Calculated properties

| formula | symmetry | case | expt. | theory | remark | theoretical VBM–CBM gap [eV] |
|---|---|---|---|---|---|---|
| ScTlTe3 | Cmc21 | - | - | r2SCAN+rVV10 | - | 0.00 |
| Ag8CuNi | Cmmm | biaxially strained by +3% in the (001) plane, cell otherwise fixed | - | GGA-PBEsol | - | 0.00 |
| TaIr5 | Cmmm | biaxially strained by +1.5% in the (001) plane, cell otherwise fixed | - | HSE | - | 0.00 |
| K2MnCl4Br2 | I4/mmm | - | - | RS-DDH | - | 2.09 |
| Ti2MoSn | P4/mmm | - | - | HSE | - | 0.00 |
| antifluorite dimagnesium silicide | - | - | band gap 0.77 eV (antifluorite, 0 K) | GGA-PBEsol | doubtful: the gap is so narrow that the bands may be crossed or inverted | 0.12 |
| Mg3Pt2ZnGa3 | P-62m | - | - | HSE | - | 0.00 |
| ZrPt | Pmma | - | ZrPt (Cmcm): band gap 0 eV (a metal, no gap) | HSE | - | 0.00 |
| MgTl2SiS4 | I-42m | - | - | r2SCAN0 | - | 2.35 |
| PbSi4O9 | C2 | - | - | HSE | - | 4.89 |
| Mg4ZnCdS6 | C2/m | under 10 GPa | - | DD-RSH-CAM | - | 3.34 |
| HfZrInN | P-3m1 | - | - | HSE | - | 0.00 |